First-principles data

ωB97M-V/SMD//B3LYP-D4 run on cleavage of the Si-O bond in Si(SiH3)3-OH (Si cluster model) by aqueous H3PO4, 3 further explicit waters, etchant at 1 mol/L, direct path with no adduct (remark: this method missed its lab check) finished: gas-phase electronic contribution to the activation free energy at 25 °C = -58.3 kJ mol⁻¹, contribution of implicit solvation to the free energy of activation at 25 °C = 59.3 kJ mol⁻¹, ZPE contribution to ΔG‡ at 25 °C = 0.6 kJ mol⁻¹, thermal enthalpy term ΔH‡_therm of the Gibbs energy of activation at 25 °C = -1.2 kJ mol⁻¹, entropy term (-TΔS) of the free energy barrier at 25 °C = 57.0 kJ mol⁻¹
ωB97M-V/SMD//B3LYP-D4 run on neutral hydrolysis of the Zr–N bond of Zr(OH)3-NHZr(OH)3 (a model cluster for the oxidized zirconium nitride surface) in water, 3 further explicit waters, in pure water, hydrolysis (remark: this method missed its lab check; rough, as its top isn't a saddle; the metal has fewer neighbors than in many solids, so may react far more easily than its film; the metal may hold too few waters; ωB97M-V's barriers on metals are below measured ones; forms with a further bridge, which can be much lower, were left out) finished: gas-phase electronic contribution to the activation free energy at 25 °C = 51.3 kJ mol⁻¹, contribution of implicit solvation to the free energy of activation at 25 °C = 9.2 kJ mol⁻¹, ZPE contribution to ΔG‡ at 25 °C = -12.0 kJ mol⁻¹, thermal enthalpy term ΔH‡_therm of the Gibbs energy of activation at 25 °C = 2.7 kJ mol⁻¹, entropy term (-TΔS) of the free energy barrier at 25 °C = -7.2 kJ mol⁻¹
ωB97M-V/SMD//B3LYP-D4 run on neutral Si–N hydrolysis of Si(OH)3-NH2 (Si3N4 cluster model) in water, no further explicit waters, etchant at 1 mol/L, associative path (remark: this method missed its lab check; ωB97M-V's Si-N barriers are far below those from measured etch rates) finished: gas-phase electronic contribution to the activation free energy at 25 °C = 112.5 kJ mol⁻¹, contribution of implicit solvation to the free energy of activation at 25 °C = -53.3 kJ mol⁻¹, ZPE contribution to ΔG‡ at 25 °C = 6.6 kJ mol⁻¹, thermal enthalpy term ΔH‡_therm of the Gibbs energy of activation at 25 °C = -3.7 kJ mol⁻¹, entropy term (-TΔS) of the free energy barrier at 25 °C = 28.1 kJ mol⁻¹
ωB97M-V/SMD//B3LYP-D4 run on breaking of the Si–C bond in SiF3-CH2SiH3 (model cluster for SiC or SiCO) by aqueous HF, 3 further explicit waters, etchant at 1 mol/L, associative path (remark: this method missed its lab check) finished: gas-phase electronic contribution to the activation free energy at 25 °C = 116.4 kJ mol⁻¹, contribution of implicit solvation to the free energy of activation at 25 °C = -23.1 kJ mol⁻¹, ZPE contribution to ΔG‡ at 25 °C = -2.1 kJ mol⁻¹, thermal enthalpy term ΔH‡_therm of the Gibbs energy of activation at 25 °C = 0.3 kJ mol⁻¹, entropy term (-TΔS) of the free energy barrier at 25 °C = 49.9 kJ mol⁻¹